Simulation summary

[DD-RSH-CAM] Ca3Zn3BiAs2H3 (space group R3, No. 146): calculated band gap = 1.89 eV
[HSE06 hybrid DFT] K3InI4 (space group I4/mmm), +2% uniaxial strain along [100]: calculated band gap = 2.90 eV
[HSE06 hybrid DFT] TiNb2V (space group F-43m, No. 216): calculated band gap = 0.00 eV
[HSE12s] La2CuAl3 (space group Cm): calculated band gap = 0.00 eV
[HSE06 hybrid DFT] Lu2ScInN4 (space group P4/mmm, No. 123): calculated band gap = 1.05 eV
[HSE06 hybrid DFT] PdSe2 (space group P21/c, No. 14), P = 1 GPa: calculated band gap = 0.00 eV; vs experiment: PdSe2 (Pbca) at ambient pressure: band gap 0.4 eV (thermal gap)
[DD-r2SCANH] CsAlC2O6 (space group R-3): calculated band gap = 8.66 eV
[DFT-LDA] VPd2Au (space group P4/mmm, No. 123), -1.5% strain applied along the [100] axis: calculated band gap = 0.00 eV
[HSE06 hybrid DFT] AlBN2 (space group Cm, No. 8), ε_biax = +1.5% in the (001) plane: calculated band gap = 4.23 eV
[evGW0@r2SCAN] Ag2Ga2TeSe3 (space group C2, No. 5): calculated band gap = 1.32 eV
[CAM-B3LYP] SnSe (space group P21/m, No. 11): calculated band gap = 2.99 eV; vs experiment: SnSe (orthorhombic distorted rock salt): band gap 0.9 eV (300 K, indirect)
[r2SCAN meta-GGA] Li2InAlSe3S (space group P1, No. 1): calculated band gap = 2.86 eV